Calculations on Ge(Ta) (q = 0) (10-fold site) in Ge2 Si4 Ta3 [No. 5] (27-atom cell) with PBEsol yield an electronic density of states near the Fermi level (within about 0.4 eV) of 0.324 states/eV per atom.

Calculations on a two-dimensional structure of B1 N1 [No. 187] (5 layers) with PBE (remark: doubtful) yield an effective mass of electrons of 0.52 m_0.

With revPBE+D3(BJ), we obtain for the (11-20) surface of ilmenite-type LiAsO3 [R-3] (9.6 Å film) (remark: doubtful: it includes the strain energy of another functional's geometry) a surface energy of 1.4 J/m^2.

Calculations on a two-dimensional structure of 1T-HfS2 (2 layers) with optB88-vdW yield a calculated bandgap of 1.3 eV. As measured, bulk HfS2 (P-3m1) has a band gap of 1.96 eV (indirect).

With GFN1-xTB (tight binding), we obtain for HfGeSi4N8 [Pm] a bulk modulus K of 125 GPa.

Calculations on ordered HfSe1.25Te0.75 [No. 8] with PBE+D3(BJ) yield a length of lattice vector a of 26.11 Å, a unit-cell parameter b of 3.758 Å, a unit-cell edge length c of 6.528 Å and a conventional-cell β of 104.4 deg.

With PBE, we obtain for Ga(Si) (site 1 of 3) in orthorhombic BaSi2 [No. 62] (1 in 16) (remark: doubtful: the moment doesn't fit the electron count, so bands are partly filled on this k-mesh) a M_tot per cell of 0.667 μ_B and a highest spin magnetic moment among all atomic sites of 0.047 μ_B.

With PBEsol, we obtain for As2 Be1 Ge1(11-20) [No. 160] (3.8 Å film) a surface energy of 0.7 J/m^2.

With PBEsol, we obtain for YIn2Ga3N6 [P31m] a ΔE_mix vs. P3m1 InGaN2 and P3m1 YGaN2 of -2.737 meV/atom.

Calculations on V(Si) (q = 0) (3-fold site) in Ba3 Si4 [No. 136] (28-atom cell, Ba-rich) with PBEsol yield a ΔEf of 0.1 eV.

With rev-vdW-DF2, we obtain for a two-dimensional structure of P1 Te2 Ti2 [No. 166] (1 layer) a ΔEf of -0.9 eV atom⁻¹.

With PET-OMat-S (machine-learned potential), we obtain for In2CTe [R3m] an average volume per atom of 26 Å3/atom.

With PBE, we obtain for a (001) surface slab of Cl1 In1 (about 9 Å thick, with Au for the outermost In) a conduction band minimum below the vacuum level of 3.8 eV.

With PBE+D3(BJ), we obtain for the (101) surface of SrCaF4 [P4/mmm] (12.9 Å film) an ionization potential (IP) of 7.8 eV.

With rev-vdW-DF2, we obtain for As(Se) (next to 3 Zr) in Mo1 Se2 Te2 Zr1 [No. 156] (1 in 8) a length of lattice vector a of 3.558 Å, a unit-cell edge length c of 13.61 Å, a mean dopant–neighbour distance over the 3 closest atoms of 2.620 Å and a relative variation of the volume per atom of -0.477 %.

With WC, we obtain for Ga1 In1 O3(11-20) [No. 161] (5.3 Å film) an ionization potential (IP) of 6.7 eV.

With PBE, we obtain for H3 La4 N3(100) [No. 10] (12.0 Å film) an ionization potential (IP) of 3.6 eV.

With HSE06, we obtain for Co1 H2 O2 [No. 12] a calculated largest energy gap near the Fermi level of 3.794 eV, a calculated HOMO-LUMO gap of 3.794 eV and a highest spin magnetic moment among all atomic sites of 2.651 μ_B.

Calculations on Ga(P) (q = 0) (site 2 of 2) in ordered GaP0.5As0.5 [No. 160] (32-atom cell, from the pure elements) with PBE (remark: doubtful: it includes the strain energy of another functional's geometry) yield a ΔEf of 2.3 eV.

Calculations on Mg1 O2 Pb1 [No. 99] with rev-vdW-DF2 yield a length of lattice vector a of 3.992 Å, a unit-cell edge length c of 4.400 Å, a theoretical density of 6.239 g/cc, a mean nearest-neighbour (NN) spacing of 2.104 Å and a mean spacing of neighbouring layers of 4.400 Å.

Calculations on Ir2 O8 Ti1 W1 [No. 71] with r2SCAN yield a length of lattice vector a of 6.154 Å, a unit-cell parameter b of 6.462 Å and a unit-cell edge length c of 6.533 Å.

With rev-vdW-DF2, we obtain for ordered W0.5Mo0.5S0.5Te1.5 [No. 44] a ΔEf of -0.3 eV atom⁻¹.

Calculations on a neutral Rh vacancy in spinel MgRh2O4 [Fd-3m] (28-atom cell) with PBE yield a highest spin magnetic moment among all atomic sites of 0.165 μ_B.

With PBE+D3(BJ), we obtain for As1 Se7 Sn2 Ti2 [No. 156] (middle pair) a defect–defect interaction energy (negative if attractive) of -0.224 eV.